Crystal; Symmetry; System; Functional; Result
Ca16Sn15O46(CO2); #2; -; r²SCANh; "calculated density 5.38 g/cm³; E_compound − E_competing phases 86 meV per atom"
Li5Ti3O8; #5; -; r2SCAN; "calculated density 3.58 g/cm³; E_compound − E_competing phases 12 meV per atom; cohesive energy Ec 5.65 eV/atom"
Sr2PbO4; #55; -; r2SCAN; "calculated density 6.75 g/cm³; E_compound − E_competing phases -41 meV per atom; cohesive energy Ec 4.81 eV/atom"
Sc2Mn3Si; P63/mmc; no spin; r2SCAN; "calculated density 5.62 g/cm³; cohesive energy Ec 3.90 eV/atom; DOS at the Fermi level 0.497 per eV per atom"
LaCoGe; P4/nmm; no spin; r2SCAN; "calculated density 7.25 g/cm³; cohesive energy Ec 4.72 eV/atom; DOS at the Fermi level 0.731 per eV per atom"
Ta2W2O11; R-3m; -; r²SCAN+rVV10; "calculated density 6.55 g/cm³; E_compound − E_competing phases 58 meV per atom; cohesive energy Ec 6.97 eV/atom"
Ti3Ta2C4; #12; -; r2SCAN; "calculated density 8.78 g/cm³; E_compound − E_competing phases 8 meV per atom; cohesive energy Ec 7.63 eV/atom; DOS at the Fermi level 0.26 per eV per atom"
YZr5N6; #12; -; r2SCAN; "calculated density 7.02 g/cm³; E_compound − E_competing phases 22 meV per atom; cohesive energy Ec 7.04 eV/atom; DOS at the Fermi level 0.31 per eV per atom"